a-InGaZnO₄ (low density, 5.53 g/cc), O atom (bonded to 1 In, 1 Ga and 2 Zn; 3.03 Å from the defect) at an O vacancy (charge 0; the missing O was bonded to 2 In and 1 Ga; nearest metals In at 1.5 Å, Ga at 1.7 Å, In at 2.5 Å, Zn at 3.2 Å and In at 3.5 Å) by LAK on r²SCAN geometries (remark: such values missed their lab check; a learned potential made the glass) => ¹⁷O quadrupolar coupling constant C_Q 2.85 MHz